First-principles data

PBEsol ΔSCF on r²SCAN+rVV10 geometries gives a surface Ru atom (bonded to 9 Ru, and to 2 C and Ru of the adsorbate; 0.2 Å above the adsorbate-free surface's top heavy atom; one of 3 alike) beside intact adsorbed tricarbonyl(2,3-dimethylbutadiene)ruthenium on bare (0001)-oriented ruthenium surface (surface coverage 0.99 nm⁻²) (remark: its lab check passed, but had no case like this; at best metastable, as a reacted form is lower) a core-level Ru 3d5/2 binding energy (from the Fermi level, calibrated to one measured line) of 279.73 eV and a core-level Ru 3d5/2 binding-energy shift (relative to the substrate's own line) of -0.26 eV.
r²SCAN ΔSCF on r²SCAN+rVV10 geometries gives a surface Ru atom (bonded to 6 Al and 4 Ru, and to N of the adsorbate; 0.2 Å above the adsorbate-free surface's top heavy atom; one of 2 alike) beside intact adsorbed Zr(NMe2)4 on bare RuAl(110) (coverage 1.00 per nm²) (remark: its lab check passed, but had no case like this; its calibration, in a metal, may not carry over) a core-level Ru 3d5/2 binding energy (from the Fermi level, calibrated to one measured line) of 278.99 eV.